At the transition-state theory on RPBE//r2SCAN+rVV10 level, the reaction O-H* + InMe3 → O-InMe2* + CH4 (first ligand exchange) on dried amorphous SiO2, with strained, exposed Si and 1.4 free OH per nm² (periodic cell with a 1.45 nm² cross section) (remark: r2SCAN+rVV10 missed its lab check on barriers; one patch of a glass that a learned potential made) shows a log10 of the pseudo-first-order rate constant (s⁻¹) for reaction of a free site with the gas at 1 Torr and 100 °C of -8.8, a log10 of the pseudo-first-order rate constant (s⁻¹) for reaction of a free site with the gas at 1 Torr and 200 °C of -6.8, a log10 of the pseudo-first-order rate constant (s⁻¹) for reaction of a free site with the gas at 1 Torr and 300 °C of -5.6 and a log10 of the pseudo-first-order rate constant (s⁻¹) for reaction of a free site with the gas at 1 Torr and 400 °C of -4.7.